Q: What does LDA give for wurtzite AlN with 8.33% Ca and 8.33% Ti on the cation sublattice ((0001) film at +2% biaxial strain, one quasi-random Al40Ca4Ti4N48 cell, uniform polarization reversal through the layered hexagonal structure) (remark: the same calculation in r2SCAN+rVV10 missed its lab check; real films switch at far lower fields)?
A: The intrinsic coercive field from the maximum slope of the switching path, forward is 20.3 MV/cm and the homogeneous-switching coercive field from the path's steepest slope, backward is 18.9 MV/cm.

Task: estimate the r2SCAN result for B diffusion along the coincidence interface of Rh(111) with N-terminated wurtzite AlN(000-1) (matched at 4:3 surface cells, rotated by 30°, AlN strained by -0.1% and -0.1%) (remark: this method missed its lab check; an idealized interface).
Answer: activation energy Q for diffusion parallel to [$\bar{1}$01], incl. any defect formation 1.45 eV, activation energy Q for diffusion parallel to [1$\bar{2}$1], incl. any defect formation 1.45 eV, activation energy in the easiest direction minus the bulk value -0.72 eV and lowest grain-boundary diffusion activation energy relative to bulk, including the segregation energy -1.12 eV

Q: What does PBEsol on r²SCAN geometries give for Li migration by the vacancy mechanism in RuTi (Pm-3m) (on Ti's site, paired with a vacancy of Ti, rich limits set by the pure elements or spontaneous vacancies, ignoring other compounds) (remark: the same calculation in r2SCAN missed its lab check; may not be converged with the cell's size; an upper bound; diffusion in real samples may be far faster)?
A: The Q with thermal equilibrium vacancies (Ru-rich limit) is 5.37 eV and the Q with thermal equilibrium vacancies (Ti-rich limit) is 6.88 eV.

Task: estimate the r²SCAN-D4//ωB97X-D3(BJ) result for the gas-phase addition of HCOOH to MoOCl$_4$ to form Mo(HCOO)(OH)Cl$_4$ (remark: not checked against measurements; a species has a lower, rearranged form).
Answer: ΔH of reaction at 298 K 56.4 kJ/mol